At the transition-state theory on r2SCAN+rVV10 level, the reaction Si-C + NH3 → Si-NH2 + H-C of one molecule with one Si-C bond in hydrogenated amorphous silicon carbonitride (SiCN:H) with 39% H (modelled as Si36N22C28H54) (at one 1.89 Å bond picked for a low product, with the attacked Si bonded to 1 H, 1 N and 2 C, and the leaving C to 1 H and 3 Si at angles of 90°, 110° and 146° to the bond) (remark: not checked against measurements; the glass is a bond-switching model; rough, as the saddle's unstable mode wasn't resolved; no tunnelling or back reaction) shows a log₁₀(k0/s⁻¹) at 25 °C, with the zero-point term absorbed into the prefactor k0 of 9.7, a log10 of the first-order rate constant in s⁻¹ at 400 °C for a molecule adjacent to the bond of -4.5, a log10 per-bond rate (s⁻¹, equilibrated with 1 bar of gas, 400 °C) of -6.6, a log₁₀(k0/s⁻¹) at 400 °C, with the zero-point term absorbed into the prefactor k0 of 9.8, a log10 of the first-order rate constant in s⁻¹ at 900 °C for a molecule adjacent to the bond of 1.6 and a log10 per-bond rate (s⁻¹, equilibrated with 1 bar of gas, 900 °C) of -1.5.
According to transition-state theory on r2SCAN+rVV10, the reaction Si-O + H2O → Si-OH + H-O of one molecule with one Si-O bond in low-k organosilicate glass (SiCOH) with a 1:1 CH3:Si ratio (Si22C22O33H66 supercell) (single site chosen for a low-energy transition state: bond length 1.62 Å, Si under attack with 3 O and 1 C neighbors, departing O with 2 Si neighbors and a bond angle of 152°) (remark: not checked against measurements; the glass is a bond-switching model; no tunnelling or back reaction) has a log₁₀(k0/s⁻¹) at 25 °C, with the zero-point term absorbed into the prefactor k0 of 13.8, a log10 of the first-order rate constant in s⁻¹ at 400 °C for a molecule adjacent to the bond of 3.3, a log10 per-bond rate (s⁻¹, equilibrated with 1 bar of gas, 400 °C) of -2.6, a log₁₀(k0/s⁻¹) at 400 °C, with the zero-point term absorbed into the prefactor k0 of 12.8, a log10 of the first-order rate constant in s⁻¹ at 900 °C for a molecule adjacent to the bond of 7.0 and a log10 per-bond rate (s⁻¹, equilibrated with 1 bar of gas, 900 °C) of 0.7.
At the transition-state theory on r2SCAN+rVV10 level, the reaction Si-CH3 + H2S → Si-SH + CH4 of one molecule with one Si-CH3 bond in methyl-terminated OSG (SiCOH) with Me/Si ≈ 0.67 (Si27C18O45H54 cell) (representative scissile bond of 1.84 Å, attacked Si center bearing 3 O and 1 C, departing C bearing 3 H and 1 Si, angled 111°, 111° and 111° from that bond) (remark: not checked against measurements; the glass is a bond-switching model; no tunnelling or back reaction) shows a log₁₀(k0/s⁻¹) at 900 °C, with the zero-point term absorbed into the prefactor k0 of 12.7.
According to transition-state theory on r2SCAN+rVV10, the reaction Si-Si + NH3 → Si-NH2 + H-Si of one molecule with one Si-Si bond in x = 1.5 composition of a-SiOₓ modeled by Si44O66 (at one 2.42 Å bond selected for low transition-state energy, attacked Si coordinated by 2 O and 2 Si, leaving Si by 2 O and 2 Si, its other bonds at 101°, 105° and 125° to the breaking bond) (remark: not checked against measurements; the glass is a bond-switching model; other bonds change too; includes the molecule's move from another atom, where it may react more easily; the search may have missed a lower form; no tunnelling or back reaction) has a log₁₀(k0/s⁻¹) at 25 °C, with the zero-point term absorbed into the prefactor k0 of 14.0, a log10 of the first-order rate constant in s⁻¹ at 400 °C for a molecule adjacent to the bond of -2.1, a log₁₀(k0/s⁻¹) at 400 °C, with the zero-point term absorbed into the prefactor k0 of 13.2, a log10 of the first-order rate constant in s⁻¹ at 900 °C for a molecule adjacent to the bond of 4.2 and a log₁₀(k0/s⁻¹) at 900 °C, with the zero-point term absorbed into the prefactor k0 of 13.0.
According to transition-state theory on r2SCAN+rVV10, the reaction Si-N + HCl → Si-Cl + H-N of one molecule with one Si-N bond in amorphous SiOCN with 11% H (modelled as Si40O40N18C10H14) (at one 1.75 Å bond picked for a low product, with the attacked Si bonded to 2 O and 2 N, and the leaving N to 3 Si at angles of 125° and 126° to the bond) (remark: not checked against measurements; the glass is a bond-switching model; the highest of 2 saddles; rough, as the saddle's unstable mode wasn't resolved; no tunnelling or back reaction) has a log₁₀(k0/s⁻¹) at 900 °C, with the zero-point term absorbed into the prefactor k0 of 10.6.
According to transition-state theory on r2SCAN+rVV10, the reaction Si-H + H2 → Si-H + H2 of one molecule with one Si-H bond in hydrogenated amorphous silicon carbide (SiC:H) with 42% H (modelled as Si40C44H60) (at one 1.47 Å bond picked for a low transition state, with the attacked Si bonded to 1 H and 3 C, and the leaving H to 1 Si) (remark: not checked against measurements; the glass is a bond-switching model; other bonds change too; no tunnelling or back reaction) has a log₁₀(k0/s⁻¹) at 900 °C, with the zero-point term absorbed into the prefactor k0 of 11.5.
At the transition-state theory on r2SCAN+rVV10 level, the reaction B-O + HCl → B-Cl + H-O of one molecule with one B-O bond in borophosphosilicate glass (Si28B6P4O75, B:P:Si = 3:2:14) (attack on B with 3 O ligands, at one bond of length 1.37 Å selected for a low TS, leaving O attached to 1 B and 1 Si at 118° relative to the bond) (remark: not checked against measurements; the glass is a bond-switching model; the attacked bond doesn't fully break; no tunnelling or back reaction) shows a log₁₀(k0/s⁻¹) at 900 °C, with the zero-point term absorbed into the prefactor k0 of 12.5.
According to transition-state theory on r2SCAN+rVV10, the reaction Si-O + HBr → Si-Br + H-O of one molecule with one Si-O bond in Si2N2O with an amorphous structure (one site selected for a low-lying transition state and product, d(Si–O) = 1.63 Å, ∠Si–O–Si = 120°, attacked Si with 3 O and 1 N neighbors, leaving O with 2 Si) (remark: not checked against measurements; a learned potential made the glass; rough, as the saddle's unstable mode wasn't resolved; the attacked bond doesn't fully break; no tunnelling or back reaction) has a log₁₀(k0/s⁻¹) at 25 °C, with the zero-point term absorbed into the prefactor k0 of 12.2, a log10 of the first-order rate constant in s⁻¹ at 400 °C for a molecule adjacent to the bond of 10.3, a log10 per-bond rate (s⁻¹, equilibrated with 1 bar of gas, 400 °C) of 0.6, a log₁₀(k0/s⁻¹) at 400 °C, with the zero-point term absorbed into the prefactor k0 of 12.0, a log10 of the first-order rate constant in s⁻¹ at 900 °C for a molecule adjacent to the bond of 11.0 and a log10 per-bond rate (s⁻¹, equilibrated with 1 bar of gas, 900 °C) of 2.4.
According to transition-state theory on r2SCAN+rVV10, the reaction Si-O + H2 → Si-H + H-O of one molecule with one Si-O bond in organosilicate glass (SiCOH) with CH2 as a quarter of its bridges (modelled as Si32C16O48H32) (at one 1.63 Å bond picked for a low transition state, with the attacked Si bonded to 3 O and 1 C, and the leaving O to 2 Si at an angle of 127° to the bond) (remark: not checked against measurements; the glass is a bond-switching model; the highest of 2 saddles; no tunnelling or back reaction) has a log₁₀(k0/s⁻¹) at 25 °C, with the zero-point term absorbed into the prefactor k0 of 10.9, a log10 of the first-order rate constant in s⁻¹ at 400 °C for a molecule adjacent to the bond of -7.2, a log10 per-bond rate (s⁻¹, equilibrated with 1 bar of gas, 400 °C) of -11.5, a log₁₀(k0/s⁻¹) at 400 °C, with the zero-point term absorbed into the prefactor k0 of 10.9, a log10 of the first-order rate constant in s⁻¹ at 900 °C for a molecule adjacent to the bond of 0.3 and a log10 per-bond rate (s⁻¹, equilibrated with 1 bar of gas, 900 °C) of -3.8.
At the transition-state theory on r2SCAN+rVV10 level, the reaction Si-H + CH3OH → Si-OCH3 + H2 of one molecule with one Si-H bond in hydrogenated silicon nitride glass (SiN:H, H atomic fraction 20%) represented by Si44N62H26 (one 1.47 Å bond taken as typical, bond lengths at the attacked Si: 1.47 Å to H and 1.69, 1.70, 1.71 Å to N, outgoing H attached to 1 Si) (remark: not checked against measurements; the glass is a bond-switching model; no tunnelling or back reaction) shows a log₁₀(k0/s⁻¹) at 900 °C, with the zero-point term absorbed into the prefactor k0 of 11.3.
At the transition-state theory on r2SCAN+rVV10 level, the reaction As-As + H2O → As-OH + H-As of one molecule with one As-As bond in amorphous As2Se3 (at one 2.48 Å bond picked as typical, with the attacked As bonded to 2 Se and 1 As, and the leaving As to 2 Se and 1 As at angles of 87° and 88° to the bond) (remark: not checked against measurements; a learned potential made the glass; other bonds change too; no tunnelling or back reaction) shows a log₁₀(k0/s⁻¹) at 25 °C, with the zero-point term absorbed into the prefactor k0 of 14.0, a log10 of the first-order rate constant in s⁻¹ at 400 °C for a molecule adjacent to the bond of -3.7, a log10 per-bond rate (s⁻¹, equilibrated with 1 bar of gas, 400 °C) of -7.6, a log₁₀(k0/s⁻¹) at 400 °C, with the zero-point term absorbed into the prefactor k0 of 12.8, a log10 of the first-order rate constant in s⁻¹ at 900 °C for a molecule adjacent to the bond of 2.9 and a log10 per-bond rate (s⁻¹, equilibrated with 1 bar of gas, 900 °C) of -2.1.
According to transition-state theory on r2SCAN+rVV10, the reaction Si-O + H2O → Si-OH + H-O of one molecule with one Si-O bond in densified a-SiO2 (a single typical 1.63 Å bond between the attacked Si (bound to 4 O) and the leaving O (bound to 2 Si, bond angle 131°)) (remark: not checked against measurements; the glass is a bond-switching model; other bonds change too; includes the molecule's move from another atom, where it may react more easily; the attacked bond doesn't fully break; no tunnelling or back reaction) has a log₁₀(k0/s⁻¹) at 25 °C, with the zero-point term absorbed into the prefactor k0 of 15.3, a log10 of the first-order rate constant in s⁻¹ at 400 °C for a molecule adjacent to the bond of 1.0, a log₁₀(k0/s⁻¹) at 400 °C, with the zero-point term absorbed into the prefactor k0 of 14.2, a log10 of the first-order rate constant in s⁻¹ at 900 °C for a molecule adjacent to the bond of 6.4 and a log₁₀(k0/s⁻¹) at 900 °C, with the zero-point term absorbed into the prefactor k0 of 14.0.
At the transition-state theory on r2SCAN+rVV10 level, the reaction Si-F + H2O → Si-OH + HF of one molecule with one Si-F bond in fluorinated silica glass (SiOF) at 7 at.% F (simulated as Si36F8O68) (attack at Si bearing 1 F and 3 O, leaving F attached to 1 Si, at one 1.58 Å bond selected for a low-energy TS) (remark: not checked against measurements; the glass is a bond-switching model; no tunnelling or back reaction) shows a log₁₀(k0/s⁻¹) at 900 °C, with the zero-point term absorbed into the prefactor k0 of 13.1.
At the transition-state theory on r2SCAN+rVV10 level, the reaction P-O + H2 → P-H + H-O of one molecule with one P-O bond in PSG with a 1:8 P:Si atomic ratio (modeled as Si32P4O74) (a single typical 1.59 Å bond between the attacked P (bound to 4 O) and the leaving O (bound to 2 P, bond angle 133°)) (remark: not checked against measurements; the glass is a bond-switching model; the highest of 2 saddles; the H passes by way of another atom; a higher saddle may lie on the way; no tunnelling or back reaction) shows a log₁₀(k0/s⁻¹) at 900 °C, with the zero-point term absorbed into the prefactor k0 of 10.7.